Calculated properties

1. lithium scandate (I4_1/amd): B3PW91 calculated VBM–CBM gap 5.96 eV
2. TiNb2MoN4 (Pmm2): HSE06 calculated VBM–CBM gap 0.00 eV
3. BaSrMgAs2 (barium strontium magnesium arsenide) (Cmc2_1), under an applied pressure of 2 GPa: r2SCAN volume 29.2 Å³ per atom
4. Cs2VOF5 (I4mm): optB88-vdW (remark: doubtful: it includes the strain energy of another functional's geometry) formation enthalpy -3.05 eV/atom